InGaPAs in P3m1, -3% uniaxial strain along [0001]
functional: DFT (PBEsol)
mean transverse strain: 0.691 %